Calculated properties

When ZnSe (F-43m) with Cu replacing 3.12% of the Zn atoms (6.9×10²⁰ cm⁻³) (neutral dopants on a regular lattice, r2SCAN cell of the dopant-free crystal, SOC off) is calculated with TASK on r2SCAN geometries (remark: not checked against measurements; its carriers are neither clearly free nor bound; the valence band edge is ill-defined), the calculated centre of gravity of the minority-spin impurity band in the band gap above the top of the valence band is 0.17 eV, the calculated offset from the valence band maximum to the lower edge of the minority-spin in-gap dopant band is 0.09 eV, the calculated top of the minority-spin in-gap impurity band relative to the VBM is 0.28 eV, the occupancy of the minority-spin in-gap impurity band is 53 %, the Cu contribution to the minority-spin impurity band in the band gap is 43 % and the total projected weight on Cu's neighbors of the in-gap impurity states in the minority spin channel is 25 %.